According to PBEsol+DMFT, NbV$_2$P (space group Cmcm, orthorhombic) (under biaxial strain of -2% in the (001) plane) has a long-time d-shell moment in the paramagnet (maximum over sites) of 0.120 μ_B, a maximum instantaneous local moment of a d shell of 1.831 μ_B and a m*/m$_{band}$ of 1.215.
According to HSE06, YGaBr$_6$ (space group Fm-3m, cubic) has a Poisson's ratio from the Hill-averaged bulk and shear moduli of 0.290, a polycrystalline P-wave velocity of 4.012 km/s, a v$_t$ (polycrystal) of 2.181 km/s and a Θ$_D$ (elastic) of 216.6 K.
According to TASK, ScCuSe2 (space group R-3m) has a conduction-band effective mass of 0.93 m0.
At the PBEsol+DMFT level, MoWB (space group P4/mbm, tetragonal) shows a long-time d-shell moment in the paramagnet (maximum over sites) of 0.090 μ_B, a maximum instantaneous local moment of a d shell of 1.725 μ_B and a m*/m$_{band}$ of 1.051.
At the OFR2 level, OsCl$_2$F$_6$ (space group R-3, rhombohedral) shows a magnetization M of 0.22 μ_B/atom.
According to TM, BaMg$_2$LaFe (space group P4/mmm, tetragonal) (under biaxial strain of -1% in the (001) plane) has a calculated bandgap energy of 0.00 eV.
At the HSEsol level, Sc$_2$Rh$_4$ZnIn (space group R-3m, rhombohedral) shows a mean density of states in a window of roughly ±0.2 eV centred on E$_F$ of 0.255 states/eV per atom.
At the MEAM (force field) level, Mn$_5$Ni (space group P-62m, hexagonal) shows a C$_{44}$ of 38.52 GPa, a Poisson's ratio from the Hill-averaged bulk and shear moduli of 0.356, a polycrystalline P-wave velocity of 5.158 km/s, a v$_t$ (polycrystal) of 2.440 km/s and a Θ$_D$ (elastic) of 354.7 K.
At the PBEsol level, BaPb$_4$Se$_5$ (space group Immm, orthorhombic) shows a V/N of 29.7 A^3/atom.
According to PBEsol, SrMg$_2$As$_2$O$_8$ (space group R-3, rhombohedral) has a harmonic mean of the directional hole effective masses of 2.804 m0.
According to rev-vdW-DF2, TaMo$_3$Se$_3$Te$_5$ (space group P3m1, trigonal) has a theoretical density of 7.832 g/cm^3, a mean NN distance of 2.660 Å, a length of lattice vector a of 3.480 Å, a unit-cell parameter c of 27.17 Å and an average distance from the Ta site to its 6 nearest neighbors of 2.776 Å.
At the PET-OMat-S (machine-learned potential) level, Ni$_8$Bi$_2$P (space group Immm, orthorhombic) shows a heat of formation of -0.05 eV atom⁻¹.
At the HSE12 level, TiNiAl$_4$ (space group P-1, triclinic) shows a calculated bandgap energy of 0.00 eV.
At the MS0 level, YbSe (space group Pm-3m, cubic) (remark: 4f levels left out) shows a calculated direct band gap of 0.768 eV.
According to PET-MAD-S 1.6 (machine-learned potential), NbTiSe$_4$ (space group Cmmm, orthorhombic) has a heat of formation of -0.97 eV atom⁻¹.
According to SCAN, ZrGe$_2$Si$_3$N$_8$ (space group Pm, monoclinic) has a conduction-band effective mass of 0.52 m0.
According to r2SCAN+D3(BJ), SnGeS2Se2 (space group Cm) has a calculated direct band gap of 0.806 eV.
At the HSE06+D3(BJ) level, HfSn3TeS7 (space group Pm) shows a calculated bandgap energy of 0.00 eV.
At the r²SCAN level, LuTaS$_4$ (space group P2/c, monoclinic) shows an onset of the high-absorption region (α ≥ 10/μm) of 1.913 eV, a power reflection coefficient at 589 nm of 37.32 %, a real refractive index (589 nm) of 3.945, an extinction coefficient k at 589 nm of 0.850, a real refractive index (193 nm) of 2.204 and an extinction coefficient k at 193 nm of 1.873.
At the rVV10 level, V$_5$CuFe$_4$ (space group P4/mmm, tetragonal) (remark: without LO-TO splitting) shows a maximum zone-center phonon frequency (no LO-TO splitting) of 297 cm-1.
According to vdW-DF-cx, Al4GaInP2As4 (space group C2/m, no. 12) has a calculated bandgap energy of 0.00 eV.
According to r²SCAN, SrCo$_3$O$_4$ (space group Cmmm, orthorhombic) has a largest on-site spin moment of 2.335 μ_B.
According to HSE06, Mo2IrO6 (space group P-3m1) (at 2.5 GPa) (remark: not the ground state) has a mean density of states in a window of roughly ±0.2 eV centred on E$_F$ of 0.114 states/eV per atom, an electron spin polarization in an energy window around E$_F$ of 7.96 % and a largest on-site spin moment of 1.431 μ_B.
At the HSE06 level, HfScIr$_2$ (space group P4$_2$/mmc, tetragonal) (uniaxial strain ε = +3.6% along [100]) shows a total energy per atom referenced to zero strain of -12.45 meV per atom and an applied uniaxial stress (σ > 0 for tension) of 1.378 GPa.